monoclinic potassium sodium zinc oxide (KNaZnO2) [C2/c, monoclinic] was studied in r²SCAN, where its rms displacement at 298 K (K, a) equals 0.179 Å, its rms displacement at 298 K (K, b) equals 0.171 Å, its rms displacement at 298 K (K, c) equals 0.149 Å, its rms displacement at 298 K (Na, a) equals 0.105 Å, its rms displacement at 298 K (Na, b) equals 0.113 Å and its rms displacement at 298 K (Na, c) equals 0.131 Å.
Within r²SCAN, Bi(SeO3)Cl [P212121] is found to have a rms displacement at 298 K (Bi, a) of 0.119 Å, a rms displacement at 298 K (Bi, b) of 0.102 Å, a rms displacement at 298 K (Bi, c) of 0.099 Å, a rms displacement at 298 K (Se, a) of 0.119 Å, a rms displacement at 298 K (Se, b) of 0.099 Å and a rms displacement at 298 K (Se, c) of 0.107 Å.
CaMn2SnO6 [R3] was studied in r²SCAN+U, where its rms displacement at 298 K (O, c) equals 0.083 Å and its rms displacement at 298 K (O, perpendicular to c) equals 0.077 Å.
Within r²SCAN, trigonal SrAl2Ge2O8 [P-3, trigonal] is found to have a rms displacement at 298 K (O, c) of 0.097 Å and a rms displacement at 298 K (O, perpendicular to c) of 0.107 Å.
tetragonal indium tin molybdenum oxide (InSnMoO6) [P42nm, tetragonal] was studied in r²SCAN+U, where its rms displacement at 298 K (O, c) equals 0.067 Å and its rms displacement at 298 K (O, perpendicular to c) equals 0.079 Å.
Within r²SCAN, Rh2O3(II)-type Al2O3 is found to have a rms displacement at 298 K (Al, a) of 0.056 Å, a rms displacement at 298 K (Al, b) of 0.053 Å, a rms displacement at 298 K (Al, c) of 0.054 Å, a rms displacement at 298 K (O, a) of 0.058 Å, a rms displacement at 298 K (O, b) of 0.055 Å and a rms displacement at 298 K (O, c) of 0.058 Å.
Within r²SCAN, tetragonal Ag2CdGeS4 [I-42m, tetragonal] is found to have a rms displacement at 298 K (S, c) of 0.125 Å and a rms displacement at 298 K (S, perpendicular to c) of 0.132 Å.
triclinic yttrium palladium bromide (Y6PdBr10) [P-1, triclinic] was studied in r²SCAN+rVV10, where its rms displacement at 298 K (Br, a) equals 0.148 Å, its rms displacement at 298 K (Br, b) equals 0.146 Å and its rms displacement at 298 K (Br, c) equals 0.145 Å.
tetragonal lanthanum indium sulfide (La5InS8) [I-4, tetragonal] was studied in r²SCAN, where its rms displacement at 298 K (La, c) equals 0.088 Å, its rms displacement at 298 K (La, perpendicular to c) equals 0.095 Å, its rms displacement at 298 K (In, c) equals 0.141 Å, its rms displacement at 298 K (In, perpendicular to c) equals 0.131 Å, its rms displacement at 298 K (S, c) equals 0.093 Å and its rms displacement at 298 K (S, perpendicular to c) equals 0.103 Å.
SrCuScS3 [Cmcm] was studied in r²SCAN, where its rms displacement at 298 K (Sc, a) equals 0.082 Å, its rms displacement at 298 K (Sc, b) equals 0.093 Å, its rms displacement at 298 K (Sc, c) equals 0.083 Å, its rms displacement at 298 K (S, a) equals 0.083 Å, its rms displacement at 298 K (S, b) equals 0.088 Å and its rms displacement at 298 K (S, c) equals 0.088 Å.
orthorhombic zirconium molybdenum germanide (ZrMoGe) [Pnma, orthorhombic] was studied in r²SCAN, where its rms displacement at 298 K (Ge, a) equals 0.063 Å, its rms displacement at 298 K (Ge, b) equals 0.062 Å and its rms displacement at 298 K (Ge, c) equals 0.062 Å.
hexagonal LaSiO3F [P-62c, hexagonal] was studied in r²SCAN, where its rms displacement at 298 K (F, c) equals 0.115 Å and its rms displacement at 298 K (F, perpendicular to c) equals 0.092 Å.
triclinic Sr3Ge2B6O16 [P-1, triclinic] was studied in r²SCAN, where its rms displacement at 298 K (Sr, a) equals 0.089 Å, its rms displacement at 298 K (Sr, b) equals 0.082 Å, its rms displacement at 298 K (Sr, c) equals 0.083 Å, its rms displacement at 298 K (Ge, a) equals 0.062 Å, its rms displacement at 298 K (Ge, b) equals 0.074 Å and its rms displacement at 298 K (Ge, c) equals 0.061 Å.
Within r²SCAN, calcite-type AlBO3 is found to have a rms displacement at 298 K (Al, c) of 0.056 Å, a rms displacement at 298 K (Al, perpendicular to c) of 0.054 Å, a rms displacement at 298 K (B, c) of 0.066 Å, a rms displacement at 298 K (B, perpendicular to c) of 0.054 Å, a rms displacement at 298 K (O, c) of 0.066 Å and a rms displacement at 298 K (O, perpendicular to c) of 0.055 Å.
triclinic nickel cobalt oxide (NiCo5O12) [P-1, triclinic] was studied in r²SCAN+U+rVV10, where its rms displacement at 298 K (Ni, a) equals 0.052 Å, its rms displacement at 298 K (Ni, b) equals 0.052 Å, its rms displacement at 298 K (Ni, c) equals 0.081 Å, its rms displacement at 298 K (Co, a) equals 0.055 Å, its rms displacement at 298 K (Co, b) equals 0.055 Å and its rms displacement at 298 K (Co, c) equals 0.087 Å.
Within r²SCAN, hexagonal lanthanum palladium phosphide (LaPdP) [P63/mmc, hexagonal] is found to have a rms displacement at 298 K (La, c) of 0.079 Å, a rms displacement at 298 K (La, perpendicular to c) of 0.083 Å, a rms displacement at 298 K (Pd, c) of 0.099 Å, a rms displacement at 298 K (Pd, perpendicular to c) of 0.084 Å, a rms displacement at 298 K (P, c) of 0.113 Å and a rms displacement at 298 K (P, perpendicular to c) of 0.077 Å.
trigonal Mg2Ga2Se2S3 [P-3m1, trigonal] was studied in r²SCAN+rVV10, where its rms displacement at 298 K (S, c) equals 0.094 Å and its rms displacement at 298 K (S, perpendicular to c) equals 0.098 Å.
Within r²SCAN, tetragonal iron arsenide (Fe2As) [P4/nmm, tetragonal] is found to have a rms displacement at 298 K (Fe, c) of 0.087 Å, a rms displacement at 298 K (Fe, perpendicular to c) of 0.095 Å, a rms displacement at 298 K (As, c) of 0.081 Å and a rms displacement at 298 K (As, perpendicular to c) of 0.086 Å.
Within r²SCAN, BaSrCu2O4 [Amm2] is found to have a rms displacement at 298 K (Cu, a) of 0.070 Å, a rms displacement at 298 K (Cu, b) of 0.102 Å, a rms displacement at 298 K (Cu, c) of 0.070 Å, a rms displacement at 298 K (O, a) of 0.088 Å, a rms displacement at 298 K (O, b) of 0.127 Å and a rms displacement at 298 K (O, c) of 0.079 Å.
rhombohedral ordered Mg0.5Zn0.5Te [R3m, rhombohedral] was studied in r²SCAN+rVV10, where its rms displacement at 298 K (Mg, c) equals 0.132 Å, its rms displacement at 298 K (Mg, perpendicular to c) equals 0.140 Å, its rms displacement at 298 K (Zn, c) equals 0.135 Å, its rms displacement at 298 K (Zn, perpendicular to c) equals 0.133 Å, its rms displacement at 298 K (Te, c) equals 0.118 Å and its rms displacement at 298 K (Te, perpendicular to c) equals 0.121 Å.
orthorhombic BiSbS3 [Pnma, orthorhombic] was studied in r²SCAN+rVV10, where its rms displacement at 298 K (Bi, a) equals 0.127 Å, its rms displacement at 298 K (Bi, b) equals 0.109 Å, its rms displacement at 298 K (Bi, c) equals 0.158 Å, its rms displacement at 298 K (Sb, a) equals 0.138 Å, its rms displacement at 298 K (Sb, b) equals 0.121 Å and its rms displacement at 298 K (Sb, c) equals 0.138 Å.
monoclinic lanthanum gallium nitride (La2GaN3) [C2/c, monoclinic] was studied in r²SCAN, where its rms displacement at 298 K (La, a) equals 0.083 Å, its rms displacement at 298 K (La, b) equals 0.068 Å, its rms displacement at 298 K (La, c) equals 0.070 Å, its rms displacement at 298 K (Ga, a) equals 0.067 Å, its rms displacement at 298 K (Ga, b) equals 0.063 Å and its rms displacement at 298 K (Ga, c) equals 0.061 Å.
monoclinic rubidium tungsten chloride (Rb2WCl6) [C2/m, monoclinic] was studied in r²SCAN+U+rVV10, where its rms displacement at 298 K (Rb, a) equals 0.196 Å, its rms displacement at 298 K (Rb, b) equals 0.179 Å, its rms displacement at 298 K (Rb, c) equals 0.185 Å, its rms displacement at 298 K (W, a) equals 0.153 Å, its rms displacement at 298 K (W, b) equals 0.136 Å and its rms displacement at 298 K (W, c) equals 0.142 Å.
Within r²SCAN+rVV10, monoclinic strontium copper indium selenide (SrCuInSe3) [P21/m, monoclinic] is found to have a rms displacement at 298 K (Sr, a) of 0.113 Å, a rms displacement at 298 K (Sr, b) of 0.095 Å, a rms displacement at 298 K (Sr, c) of 0.108 Å, a rms displacement at 298 K (Cu, a) of 0.141 Å, a rms displacement at 298 K (Cu, b) of 0.117 Å and a rms displacement at 298 K (Cu, c) of 0.114 Å.